compound  space group  case  method  holes' deformation potential [eV]
AsCuSeTe  P21/c  temperature: 600, bands: hse06, carriers: holes, doping: 19  strained cells' levels (r²SCAN, without spin-orbit coupling)  3.6